{"compound": "α-cristobalite SiO2(101) slab with single (Q3) silanols at a coverage of 4.9 nm⁻²", "system": "C atom (in C6H17HfN2; bonded to 3 H and C; one of 2 alike) of the adsorbed product of the step O-Hf(NEtMe)3* + H2 → O-HfH(NEtMe)2* + HNEtMe (earlier: Hf(NEtMe)4 binds at O-H and loses NEtMe as HNEtMe), θ = 0.61 nm⁻²", "method": "r2SCAN ΔSCF on r2SCAN+rVV10 geometries", "remark": "not checked against measurements; the product may have lower forms", "C 1s binding energy shift relative to C bonded to 3 H and one C in gas-phase Hf(NEtMe)4 [eV]": -0.36, "initial-state part of the C 1s shift (relative to C bonded to 3 H and C in gaseous Hf(NEtMe)4) [eV]": 0.23, "final-state (screening) part of the C 1s shift (relative to C bonded to 3 H and C in gaseous Hf(NEtMe)4) [eV]": -0.59}